First-principles data

According to r²SCAN+rVV10, Ge-doped m-ZrO2 (P21/c), 3.12 cat% Ge (unstressed, disorder represented by a single Zr31GeO64 quasirandom cell) (remark: not checked against measurements) has a direction-averaged optical permittivity of 4.87.
At the HSE06 level, tetragonal (P42/nmc) ZrO2 with La on 12.5% of the cation sites and Nb on 12.5% of the cation sites (stress-free, one quasi-random Zr24La4Nb4O64 cell) (remark: not checked against measurements; the tetragonal cell is distorted, and is tetragonal only on average) shows a direction-averaged optical permittivity of 4.73.